Simulation summary

corundum V2O3 [R-3c], +1% biaxial strain in the (11-20) plane | PET-OMat-S (machine-learned potential) (remark: doubtful: it relaxed to a cell whose proportions differ from the given one's by over 8%) | lowest optical phonon at the zone centre (negative if imaginary): 205.4 cm⁻¹
Ta3Zr2CN4 [P3m1] | LDA | density of states within about 0.2 eV of the Fermi level: 0.506 states/eV per atom
BaLuF5 [P4/mmm] | PET-MAD-S 1.6 (machine-learned potential) | formation energy: -4.35 eV per atom
BaSr3Te4 [P4/mmm] | r²SCAN+D4 | volume: 39.0 Å³ per atom
ZnAgCu [P3m1] | r²SCAN | density of states within about 0.2 eV of the Fermi level: 0.255 states/eV per atom | mean Fermi velocity: 11.64 10⁵ m/s | Drude plasma energy (mean over directions): 8.864 eV | Drude plasma energy (in the basal plane): 8.630 eV | Drude plasma energy (along c): 9.316 eV | resistivity times mean free path, ρλ (mean over directions): 8.218 10⁻¹⁶ Ω m²
Au7Cu [Fm-3m] | rev-vdW-DF2 | density of states within about 0.2 eV of the Fermi level: 0.315 states/eV per atom
NbVP [P-62m] | HSE06 | calculated band gap: 0.00 eV
Ga2S5 [C2/m] | rVV10 | mean electron effective mass: 0.29 electron masses
CsLiSnBr4Cl2 [C2] | SG4 | calculated smallest direct gap: 2.332 eV
RbKLi2Te2 [P4mm] | r²SCAN | formation energy: -1.27 eV per atom
CaLiSn [I4/mmm], keeping the CaLiBi lattice | PBEsol+D3(BJ) (remark: doubtful) | density of states within about 0.2 eV of the Fermi level: 0.758 states/eV per atom
Sn4SiGe3 [R3m] | HSEsol | calculated band gap: 0.00 eV
Ti3PdAg2 [P4/mmm] | HSE06 | density of states within about 0.2 eV of the Fermi level: 0.553 states/eV per atom | spin polarisation near the Fermi level: -5.94 % | largest spin moment on one atom: 1.085 μB
WMn2Ga [Fm-3m] | PBEsol | density of states within about 0.2 eV of the Fermi level: 0.795 states/eV per atom | mean Fermi velocity: 2.169 10⁵ m/s | spin polarisation near the Fermi level: -65.43 % | largest spin moment on one atom: 0.553 μB
CaNi4S2O6 [P-3m1] | HSE03 | largest spin moment on one atom: 0.943 μB
AlBAs2 [R3m], -3% uniaxial strain along [1-100] | r²SCAN | lowest optical phonon at the zone centre (negative if imaginary): 93.34 cm⁻¹
CsRbCa2AsSb [P4mm] | PBEsol | formation energy: -0.84 eV per atom
LuSbS [I4/mmm] | PBEsol | bulk modulus: 82 GPa
NdHI2 [P63/mmc] | rVV10 | density: 5.793 g/cm³ | mean distance to the nearest neighbour: 2.814 Å | lattice constant a: 4.150 Å | lattice constant c: 15.34 Å | mean distance from the Nd site to its 3 nearest neighbours: 2.396 Å
HfTi3S3Se5 [P3m1] | rVV10 | elastic constant C33: 42.63 GPa | elastic constant C44: 11.47 GPa | Poisson's ratio (Hill average): 0.245
K2AuBr4 [P4/mmm] | MS-PBEl (remark: doubtful: a missing or small moment may come from starting with too little spin, or none) | density of states within about 0.4 eV of the Fermi level: 0.336 states/eV per atom
Hf2Ru [I4/mmm], keeping the Ti2Ru lattice | HSE06 | calculated band gap: 0.00 eV
MnReRh4Al6 [I4/mmm] | PET-OMat-S (machine-learned potential) | bulk modulus: 181 GPa
Ca4Sc2Ga4O13 [I-42m] | r²SCAN | formation energy: -2.78 eV per atom
TaNbS2 [P-31m] | rSCAN | density of states within about 0.4 eV of the Fermi level: 0.587 states/eV per atom
NaGdSe2 [R-3m], -1.6% (0001) biaxial strain | HSE06 | net magnetic moment: 1.75 μB per atom
WCu5 [P-62m] | r²SCAN | formation energy: 0.28 eV per atom
KNa2ZnH5 [Immm], (001) in-plane biaxial strain of -1.5%, no out-of-plane cell relaxation | B3PW91 | calculated band gap: 2.33 eV
KHf2N3 [P-3m1] | PET-OMat-S (machine-learned potential) | formation energy: -1.47 eV per atom
InAsO3 [R3m] | r²SCAN | formation energy: -1.52 eV per atom
VSe [P63/mmc], +2% uniaxial strain along [0001], other dimensions held | PBEsol (remark: not the ground state) | net magnetic moment: 1.06 μB per atom
ZrAlC [P4/nmm] | LAK (remark: doubtful: it includes the strain energy of another functional's geometry) | formation energy: -0.60 eV per atom